Calculated properties

| formula | space group | case | theory | remark | result |
|---|---|---|---|---|---|
| WHgO₄ | No. 63 | - | TASK | doubtful | directionally averaged hole effective mass (harmonic mean) 1.644 m₀ |
| NiCu₃Te₄ | No. 215 | at the lattice parameters of Cu₃ZnTe₄ | r2SCAN | - | average distance from each atom to its closest neighbor 2.530 Å; avg. NN distance at the Ni site (10 neighbors) 2.760 Å |
| SbSe₂ | No. 164 | - | mBEEF | doubtful: it includes the strain energy of another functional's geometry | ΔHf -0.07 eV per atom |
| Li₈Ge | No. 139 | - | PET-OMAD-S (machine-learned potential) | - | c11 35.45 GPa; c12 2.14 GPa; c13 9.47 GPa; c33 52.64 GPa; c44 11.14 GPa |
| Mo₃Nb₅ | No. 123 | under an applied pressure of 20 GPa | r2SCAN | doubtful: two programs disagree under PBEsol | index of refraction at 589 nm 3.458; imaginary refractive index (589 nm) 3.949 |
| Ni₃Sb | No. 221 | - | vdW-DF-cx | - | c44 82.21 GPa; polycrystalline Poisson's ratio ν (Hill average) 0.330; polycrystalline longitudinal elastic wave velocity vl 5.481 km s⁻¹; polycrystalline transverse sound velocity 2.762 km s⁻¹; Debye temperature ΘD from the average sound velocity 394.8 K |
| SnPd₄U | No. 216 | - | HSE06 | - | calculated electronic band gap 0.00 eV |
| PdSe₂ | No. 15 | - | HSE06+D3(BJ) | - | calculated smallest direct gap 0.641 eV; Hill shear modulus 40.10 GPa; Young's modulus E in the Hill approximation 100.4 GPa; energy relative to the 1T phase -58.48 meV/atom; polycrystalline Poisson's ratio ν (Hill average) 0.253; polycrystalline longitudinal elastic wave velocity vl 4.027 km s⁻¹ |
| In₄V₂Ca | No. 139 | - | r2SCAN+rVV10 | not the ground state | net magnetization 0.63 μ_B/atom |
| IrWO₄ | No. 65 | +1% (100) biaxial strain | LDA | - | mean atomic volume 10.8 Å^3/atom |
| C5H5ClIN | P21/m | -0.75% uniaxial strain along [001] | HSE06+D3 | - | longest center-to-vertex distance in the N coordination polyhedron 1.047 Å |
| Al₂CuTi₂ | No. 107 | +1% (001) biaxial strain | PBEsol | - | mean atomic volume 14.9 Å^3/atom |